DFT results

[HSE06] Sn₄Si₄CGe₇ [Pm]: density of states within about 0.4 eV of the Fermi level = 0.030 states/eV per atom
[r2SCAN] MgZrNi₂ [Amm2]: density of states within about 0.2 eV of the Fermi level = 0.653 states/eV per atom, mean Fermi velocity = 3.284 10⁵ m/s
[PBEsol] Gd₂O₃ [Ia-3], erbium substituting for gadolinium (site 2 of 2), 1 out of 16: net spin moment of the cell = 108 μB, largest spin moment on one atom = 6.784 μB
[rVV10] Sc5Si3 [P63/mcm], neutral Sc vacancy (8-fold site), 32-atom cell, Si-rich (remark: doubtful: it includes the strain energy of another functional's geometry): formation energy = 1.37 eV
[N12] SnPt₄S₁₀ [P-1], indium substituting for platinum (site 2 of 2), 1 out of 8 (remark: doubtful: it includes the strain energy of another functional's geometry): substitution energy = 0.84 eV
[OFR2] TiCo₃Al₂ [P4/mmm] (remark: doubtful: it includes the strain energy of another functional's geometry): formation energy = -0.57 eV/atom
[HSE06] Hf₇ZrC₃N₅ [P3m1]: density of states within about 0.4 eV of the Fermi level = 0.210 states/eV per atom
[HSE06] Pb3ZnSTe3 [Amm2], (010) surface, 11.8 Å film: calculated smallest direct gap = 1.849 eV
[HSE06] Zr2Ir2NiCuAl2 [P-4m2], neutral Ni-on-Al antisite, 32-atom cell, from the pure elements (remark: doubtful: it includes the strain energy of another functional's geometry): formation energy = 2.06 eV
[optB86b-vdW] CaPtPdAl₂ [P4/nmm], neutral antisite aluminum on the platinum sublattice, 40-atom supercell, referenced to the pure elements (remark: doubtful: it includes the strain energy of another functional's geometry): formation energy = 2.38 eV
[r2SCAN+rVV10] Y₂IrNi [Amm2], (0 1 0) face, slab thickness = 3.9 Å: density of states within about 0.2 eV of the Fermi level = 0.623 states/eV per atom
[HSE06] AlNbO₄ [P2], phosphorus substituting for oxygen (site 4 of 6), 1 out of 24: calculated widest gap near the Fermi level = 2.229 eV, calculated gap between filled and empty levels = 2.229 eV, net spin moment of the cell = 1 μB
[r2SCAN] RuCoGaGe [F-43m], (1 1 0) face, slab thickness = 6.2 Å: density of states within about 0.2 eV of the Fermi level = 0.664 states/eV per atom
[PBEsol+U+SOC] PrCd₂ [P6/mmm], (10-10) face, slab thickness = 8.8 Å (remark: doubtful: it includes the strain energy of another functional's geometry): surface energy = 1.56 J/m2
[SevenNet-l3i5 (machine-learned potential)] Lu₂SiO₅ [P2₁/c]: formation energy = -3.40 eV/atom
[LDA] Ca₂GeP₂ [Cmc2₁], neutral native phosphorus interstitial, 30-atom supercell, referenced to the pure elements (remark: doubtful: it includes the strain energy of another functional's geometry): formation energy = 0.77 eV
[r2SCAN] CaSb [P-62m]: lattice constant a = 8.395 Å, lattice constant c = 6.449 Å
[r2SCAN] CaPb [P4/mmm], (110) surface, 10.1 Å film: surface energy = 0.50 J/m2
[r2SCAN+SOC] CaLa₉Y₂ [P4/mmm], neutral lanthanum vacancy (site 1 of 4), supercell of 24 atoms: density of states within about 0.4 eV of the Fermi level = 1.493 states/eV per atom
[PBEsol] Sr₄Pd₅Zn₃ [P-6m2]: density of states within about 0.4 eV of the Fermi level = 0.373 states/eV per atom
[optB88-vdW] HgGeSe [P3m1], Zn substituting for Hg, 1 in 9 (remark: doubtful: it includes the strain energy of another functional's geometry): substitution energy = 0.37 eV
[HSE06] D019 Ti3Sn [P63/mmc], In substituting for Sn, 1 in 6: density of states within about 0.4 eV of the Fermi level = 0.739 states/eV per atom
[PBEsol] SrNbNO₂ [Ima2], germanium substituting for nitrogen, 1 out of 6 (remark: doubtful): net spin moment of the cell = 0.500 μB, largest spin moment on one atom = 0.114 μB
[LDA+U] La₃MnAlS₇ [P6₃], lutetium substituting for lanthanum, 1 out of 6 (remark: not the ground state): net spin moment of the cell = 10 μB, largest spin moment on one atom = 4.461 μB